HSE06-D3(BJ)//r2SCAN+rVV10 with a ωB97M-V cluster correction gives the etch step (*O)3SiF + Cl(g) → (*O)2SiClF + *O• (Cl• breaking the Si-O back bond, from the Si side) on F-terminated α-cristobalite SiO2(101) (4.9 F nm⁻²) (1.63 nm² cell) (remark: r2SCAN+rVV10 missed its lab check on barriers; a lower path may exist; semilocal DFT tends to lower or remove radicals' barriers) an activation barrier (from the adsorbed state) of 1.71 eV, a reverse barrier of 0.46 eV and an overall barrier (largest rise from any state to a later one) of 1.71 eV.

RPBE//r2SCAN+rVV10 gives the reaction SiHCl3(g) + H* → SiHCl2* + HCl(g) (exchange with a surface group; the two bonds swap partners) at a surface Si atom on H-covered Si(110) (1.25 nm² cell) (remark: not checked against measurements) an activation barrier (from the adsorbed state) of 2.80 eV, a transition-state energy (relative to the separated reactants) of 2.96 eV, a reverse barrier (from the adsorbed products) of 1.82 eV and an overall barrier (largest rise from any state to a later one, desorption included) of 2.96 eV.